Simulation summary

* half-Heusler HfNiSn (F-43m, #216): r²SCAN ratio of bulk to shear moduli (K/G) 1.60, longitudinal wave velocity 4.91 km s⁻¹, transverse elastic wave velocity vt 2.87 km s⁻¹, vm 3.18 km s⁻¹, ΘD 356 K, κ_min 0.84 W/m·K
* Lu2CI2 (P-3m1, #164): r²SCAN+rVV10 ratio of bulk to shear moduli (K/G) 1.61, longitudinal wave velocity 3.07 km s⁻¹, transverse elastic wave velocity vt 1.79 km s⁻¹, vm 1.99 km s⁻¹, ΘD 202 K, κ_min 0.43 W/m·K
* C10H8Br2Fe (P21, #4): r²SCAN+rVV10 ratio of bulk to shear moduli (K/G) 1.77, longitudinal wave velocity 2.91 km s⁻¹, transverse elastic wave velocity vt 1.65 km s⁻¹, vm 1.84 km s⁻¹, ΘD 244 K, κ_min 0.69 W/m·K
* YRuIr (Imma): r²SCAN (remark: metallic, and in good metals electrons carry most of the heat) ratio of bulk to shear moduli (K/G) 3.34, longitudinal wave velocity 4.77 km s⁻¹, transverse elastic wave velocity vt 2.21 km s⁻¹, vm 2.49 km s⁻¹, ΘD 284 K, κ_min 0.75 W/m·K